Crystal & Case & experiment & Method & Result \\
\hline
2H-SiC & -4.5% uniaxial deformation along [0001] & unstrained SiC (cubic, F-43m): smallest direct gap = 6.0 eV (300 K) & DD-RSH-CAM & theoretical min. direct gap 4.948 eV \\
Heusler MnCo$_2$Si & +3% biaxial strain parallel to (110) & unstrained MnCo2Si (L21, Fm-3m): ordered moment = 3.6 μB (for Mn) & HSE06 & density of states N(E) averaged over approximately E$_F$ ± 0.2 eV 0.304 states/eV per atom; spin polarization near E$_F$ 14.22 %; maximum spin magnetic moment on a single atom 3.558 μ_B; strain energy 22.58 meV atom⁻¹; mean in-plane stress (negative in compression) 9.912 GPa \\